| formula | space group | case | method | remark | result |
|---|---|---|---|---|---|
| monoclinic HfO2 | P21/c | Hf_i defect, charge +1, spin 1/2, about C1 symmetry, nucleus: O with 4 Hf at 2.12 to 2.23 Å, 4.66 Å from the atom with the most spin | hybrid DFT (HSE06) | - | isotropic ¹⁷O hyperfine constant A_iso -5.80 MHz; ¹⁷O axial hyperfine parameter b with A∥ = a + 2b -1.92 MHz; ¹⁷O quadrupole coupling constant -0.57 MHz; quadrupole asymmetry parameter 0.85; net spin within the atom's Voronoi cell 0.015 electrons; s contribution to the site's PAW-sphere spin magnetisation 0.001 electrons |
| low quartz (SiO2) | - | As_Si-Ge_Si pair, charge 0, spin 1/2, about C1 symmetry, nucleus: O with 1 Si at 1.62 Å and 1 As at 1.74 Å, 1.74 Å from the atom with the most spin | hybrid DFT (HSE06) | this charge is never the stable one | isotropic ¹⁷O hyperfine constant A_iso -50.8 MHz; ¹⁷O axial hyperfine parameter b with A∥ = a + 2b -4.52 MHz; ¹⁷O quadrupole coupling constant -7.98 MHz; quadrupole asymmetry parameter 0.30; net spin within the atom's Voronoi cell 0.026 electrons; s contribution to the site's PAW-sphere spin magnetisation 0.006 electrons |
| hexagonal La2O3 | P-3m1 | interstitial H next to interstitial O, charge 0, spin 1/2, about Cs symmetry, nucleus: O with 1 H at 1.47 Å and 4 La at 2.30 to 3.02 Å, part of the defect, 2.02 Å from the atom with the most spin | hybrid DFT (HSE06) | this charge is never the stable one | isotropic ¹⁷O hyperfine constant A_iso -105 MHz; ¹⁷O axial hyperfine parameter b with A∥ = a + 2b -71.1 MHz; ¹⁷O quadrupole coupling constant -6.95 MHz; quadrupole asymmetry parameter 0.03; net spin within the atom's Voronoi cell 0.422 electrons; s contribution to the site's PAW-sphere spin magnetisation 0.015 electrons |
| ZnGaInO4 | P2/m | Hf_In-Va_Zn pair, Ga and Zn ordered in rows, charge 0, spin 1/2, on the In site with 6 O at a mean 2.19 Å, about C1 symmetry, nucleus: O with 1 Hf at 2.00 Å and 2 In at 2.11 Å, 3.06 Å from the atom with the most spin | r2SCAN on HSE06 geometries | this charge is never the stable one; in a test radical the isotropic part was over 25% off the all-electron value | isotropic ¹⁷O hyperfine constant A_iso -11.0 MHz; ¹⁷O axial hyperfine parameter b with A∥ = a + 2b -7.63 MHz |
| rutile TiO2 | - | Va_O-Va_Ti pair, charge -1, spin 1/2, about C1 symmetry, nucleus: O with 3 Ti at 1.93 to 2.00 Å, 2.65 Å from the atom with the most spin | DD-PBE0 on HSE06 geometries | this charge is never the stable one | isotropic ¹⁷O hyperfine constant A_iso -4.55 MHz; ¹⁷O axial hyperfine parameter b with A∥ = a + 2b -4.15 MHz; ¹⁷O quadrupole coupling constant 1.83 MHz; net spin within the atom's Voronoi cell 0.022 electrons |
| α-Al2O3 | R-3c | vacancy of O next to interstitial H, charge 0, spin 1/2, about C1 symmetry, nucleus: O with 4 Al at 1.82 to 2.00 Å, 4.52 Å from the atom with the most spin | r2SCAN on HSE06 geometries | this charge is never the stable one; in a test radical the isotropic part was over 25% off the all-electron value | isotropic ¹⁷O hyperfine constant A_iso -46.0 MHz; ¹⁷O axial hyperfine parameter b with A∥ = a + 2b -4.36 MHz |
| HfSiO4 | I41/amd | N on O's site next to interstitial H, charge -1, spin 1/2, about C1 symmetry, nucleus: O with 1 Si at 1.61 Å and 2 Hf at 2.18 Å, 2.18 Å from the atom with the most spin | r2SCAN on HSE06 geometries | this charge is never the stable one; in a test radical the isotropic part was over 25% off the all-electron value | isotropic ¹⁷O hyperfine constant A_iso 2.79 MHz; ¹⁷O axial hyperfine parameter b with A∥ = a + 2b -0.70 MHz |
| zincite (ZnO) | - | Mn_Zn defect, charge +2, spin 3/2, about Cs symmetry, nucleus: O with 1 Mn at 1.77 Å and 3 Zn at 2.13 to 2.14 Å, 1.77 Å from the atom with the most spin | PBEsol on HSE06 geometries | - | isotropic ¹⁷O hyperfine constant A_iso -2.16 MHz; ¹⁷O axial hyperfine parameter b with A∥ = a + 2b 5.13 MHz; ¹⁷O quadrupole coupling constant -3.76 MHz; net spin within the atom's Voronoi cell 0.054 electrons |
| bixbyite In2O3 | Ia-3 | Ti_In-Va_In pair, charge -1, spin 1/2, on the In site with 6 O at a mean 2.18 Å and the In site with 6 O at a mean 2.19 Å, about C1 symmetry, nucleus: O with 4 In at 2.17 to 2.25 Å, 2.72 Å from the atom with the most spin | r2SCAN on HSE06 geometries | this charge is never the stable one; in a test radical the isotropic part was over 25% off the all-electron value | isotropic ¹⁷O hyperfine constant A_iso -5.32 MHz; ¹⁷O axial hyperfine parameter b with A∥ = a + 2b -9.94 MHz |
| ordered Hf0.5Zr0.5O2 | Pc | Cu_Hf defect, polar orthorhombic phase, Hf and Zr in alternate (001) planes, charge 0, spin 3/2, about C1 symmetry, nucleus: O with 1 Cu at 1.96 Å and 2 Zr at 2.03 to 2.15 Å, 1.96 Å from the atom with the most spin | hybrid DFT (HSE06) | a lower, rearranged state exists | isotropic ¹⁷O hyperfine constant A_iso -19.5 MHz; ¹⁷O axial hyperfine parameter b with A∥ = a + 2b -12.0 MHz; ¹⁷O quadrupole coupling constant -5.23 MHz; quadrupole asymmetry parameter 0.43; net spin within the atom's Voronoi cell 0.214 electrons; s contribution to the site's PAW-sphere spin magnetisation 0.008 electrons |